* transfer of one hydrogen atom from (CH3)3CNH2* to the surface, leaving (CH3)3CNH*, on Mo(110) initially covered with 2.3 Cp rings/nm², supercell area of 1.75 nm²: optB88-vdW//rev-vdW-DF2 (remark: the same calculation in rev-vdW-DF2 missed its lab check on clean surfaces' barriers; any barrier to entering the layer is left out) transition-state energy referenced to the vapor-phase reactant -0.38 eV
* SiIN(CH3)2 adsorbed on the Si/Ti-terminated Ti5Si3(0001) surface: rev-vdW-DF2 (remark: this method missed its lab check; the program warned about an electronic state) formation energy against CH4(g), NH3(g), SiH4(g), HI(g) and H2(g) -1.97 eV